Calculated properties

Crystal	Space group	Method	Result	experiment
Au2SrO2	I4_1/amd	r²SCAN+rVV10	crystallographic density Dx 9.97 g/cc; energy of cohesion 4.26 eV/atom	-
SrIn2Te2Cl2	P3m1	r²SCAN+rVV10	crystallographic density Dx 4.52 g/cc; energy above the convex hull of competing phases 47 meV per atom; energy of cohesion 3.58 eV/atom	-
Ti3S2Br4	Cm	DFT (r2SCAN)	crystallographic density Dx 3.90 g/cc; energy above the convex hull of competing phases 83 meV per atom; energy of cohesion 4.26 eV/atom	-
InAgTe2	Pma2	r²SCAN+rVV10	crystallographic density Dx 5.91 g/cc; energy above the convex hull of competing phases 34 meV per atom; energy of cohesion 3.00 eV/atom; N(EF) 0.01 per eV per atom	InAgTe2 (I-42d): cohesive energy = 2.68 eV per atom (heat of atomization); InAgTe2 (chalcopyrite, I-42d): density = 6.12 g/cm³ (X-ray)
BeScC2	P4/nmm	DFT (r2SCAN)	crystallographic density Dx 3.45 g/cc; energy above the convex hull of competing phases 149 meV per atom; energy of cohesion 6.06 eV/atom; N(EF) 0.25 per eV per atom	-
CaO2H2	Cm	r²SCAN+D3	crystallographic density Dx 2.56 g/cc	CaO2H2 (P-3m1): density = 2.24 g/cm³ (293 K)
TbPd4Cd3	P4/mmm	DFT (r2SCAN)	crystallographic density Dx 10.67 g/cc; N(EF) 0.368 per eV per atom	-
BeRb2F4	Pnma	r²SCAN+rVV10	crystallographic density Dx 3.82 g/cc; energy above the convex hull of competing phases -39 meV per atom; energy of cohesion 4.63 eV/atom	-
Bi2MnSc	Pnnm	DFT (r2SCAN)	crystallographic density Dx 8.14 g/cc; energy above the convex hull of competing phases 54 meV per atom; energy of cohesion 3.35 eV/atom; N(EF) 0.29 per eV per atom	-
HfSeS	R3m	DFT (LDA)	crystallographic density Dx 7.02 g/cc	-
Hf3CoTe6	R-3	DFT (r2SCAN)	crystallographic density Dx 8.34 g/cc; energy above the convex hull of competing phases 98 meV per atom; energy of cohesion 4.54 eV/atom; N(EF) 0.35 per eV per atom	-
Sr2GaOsO6	I4/m	DFT (r2SCAN)	crystallographic density Dx 7.37 g/cc; energy above the convex hull of competing phases -29 meV per atom; energy of cohesion 5.46 eV/atom	-